We ran r2SCAN meta-GGA on Nb5Ir4Pt [P4/mmm] and found that its modulus of rigidity (G) is 111 GPa, its Young's modulus of elasticity is 294 GPa, its Poisson's ratio (μ) is 0.32, its ρ<sub>calc</sub> is 14.9 g/cc, its bulk modulus is 268 GPa and its universal elastic anisotropy index is 0.99.
When Ba<sub>4</sub>P<sub>2</sub>Se [I4<sub>1</sub>/amd] is calculated with r2SCAN+rVV10, the modulus of rigidity (G) is 7.6 GPa, the Young's modulus of elasticity is 20.7 GPa, the Poisson's ratio (μ) is 0.35, the ρ<sub>calc</sub> is 4.24 g/cc, the bulk modulus is 20.1 GPa and the universal elastic anisotropy index is 4.1.
When silicon(IV) selenide (SiSe<sub>2</sub>) [P2<sub>1</sub>/c] is calculated with r2SCAN+rVV10, the modulus of rigidity (G) is 8.3 GPa, the Young's modulus of elasticity is 21.0 GPa, the Poisson's ratio (μ) is 0.27, the ρ<sub>calc</sub> is 3.80 g/cc, the bulk modulus is 14.7 GPa and the universal elastic anisotropy index is 5.1. Experiment gives SiSe2 (Ibam) a density of 3.65 g/cm³.
When Ca<sub>3</sub>Fe<sub>2</sub>Ge<sub>4</sub> [C2/m] is calculated with r2SCAN meta-GGA, the modulus of rigidity (G) is 42.0 GPa, the Young's modulus of elasticity is 102 GPa, the Poisson's ratio (μ) is 0.22, the ρ<sub>calc</sub> is 4.67 g/cc, the bulk modulus is 59.2 GPa and the universal elastic anisotropy index is 0.57.